{"formula": "ordered In0.5Ga0.5As0.5P0.5", "sg": "Cm", "xc": "MACE-MPA-0 (machine-learned potential)", "formation energy [eV per atom]": -0.29}
{"formula": "PdNi3GeSi", "sg": "Pmma", "xc": "PBE", "formation energy [eV per atom]": -0.37}